Computed values

HSE06 run on Ba₃Ho₄O₉ (R32) (remark: 4f levels left out) finished: calculated E_gap = 4.8 eV
HSE06 run on LiCa₄B₃N₆ (Im3̄m) finished: calculated E_gap = 3.4 eV
PBEsol run on Hf₂₇Zr₂₆MoN₅₄ (P1̄) finished: calculated E_gap = 0.0 eV
r2SCANh run on ordered Bi₂Ge₀.₂₅Si₁.₇₅O₇ (Cm) finished: calculated E_gap = 3.4 eV